Calculated properties

According to r²SCAN, Ti4GeN2S in P-6m2 has a plasma frequency of 4.50 eV, a rms Fermi velocity of 4.10 ×10⁵ m/s, a resistivity times mean free path of 11.3 ×10⁻¹⁶ Ω m², a lowest plasma frequency of 2.82 eV, a highest plasma frequency of 5.13 eV and a resistivity times mean free path along best axis of 8.84 ×10⁻¹⁶ Ω m².